Simulation summary

At the DFT-LDA level, a RuCoGeSi(001) slab (P2<sub>1</sub>) (14.1 Å thick layer) shows a magnetic moment of 0.12 Bohr magnetons per atom.

According to DFT (PBEsol), Mn2VPO7 (Cm) has a magnetic moment of 0.91 Bohr magnetons per atom.

According to DFT (PBE), a two-dimensional crystal of CrAlO<sub>2</sub>Cl<sub>2</sub> (Pmm2) (1 layer thick) has a magnetic moment of 0.50 Bohr magnetons per atom.

At the DFT (PBE) level, a Fe<sub>2</sub>VN<sub>3</sub>(11-20) slab (P3m1) (4.5 Å thick layer) (remark: doubtful) shows a magnetic moment of 0.21 Bohr magnetons per atom.

According to RPBE, a (100)-oriented slab of TiZr (film thickness ca. 8 Å, Miller–Bravais indices {11-20} in the hexagonal parent, Ga substitution at the outermost Ti positions) has a magnetic moment of 0.18 Bohr magnetons per atom.

According to rev-vdW-DF2, a sheet of MnI2 (P-3m1) (3 layers) (remark: not the ground state) has a magnetic moment of 1.67 Bohr magnetons per atom.

According to DFT (PBEsol), a B20 MnSi(001) slab (6.7 Å thick layer) has a magnetic moment of 0.85 Bohr magnetons per atom.

According to DFT (PBEsol), the (010) surface of CoPt2Ni2 (Imm2) (5.4 Å film) has a magnetic moment of 0.82 Bohr magnetons per atom.

At the r2SCAN meta-GGA level, V<sub>3</sub>MoO<sub>6</sub> (R3) (remark: doubtful) shows a magnetic moment of 0.30 Bohr magnetons per atom.

Experiment gives FeB (Pnma) a saturation moment per atom of 0.56 μB (extrapolated to 0 K). At the r2SCAN meta-GGA level, FeB (Pnma) shows a magnetic moment of 0.89 Bohr magnetons per atom.

According to DFT (PBE), a MnFe<sub>2</sub>Co(010) slab (Imm2) (8.1 Å thick layer) has a magnetic moment of 2.25 Bohr magnetons per atom.

At the DFT (PBEsol) level, a FeCoPd(100) slab (I4mm) (4.3 Å thick layer) shows a magnetic moment of 1.75 Bohr magnetons per atom.